Computed values

Calculations on hexagonal TaPbSe₂ (P6̄m2) with r2SCAN meta-GGA yield a D(E) averaged from about 0.2 eV below to about 0.2 eV above EF of 0.409 states/eV per atom and a mean Fermi velocity ⟨vF⟩ of 5.338 10⁵ m/s.